DFT results

- IIn2Sb, selenium substituting for iodine in a sheet, 25% Se: PBE+rVV10L (remark: doubtful) WF 4.73 eV
- (0 1 0) ordered Hf0.5Ti0.5Si surface in P21/m, 7.4 Å film: PBEsol WF 3.83 eV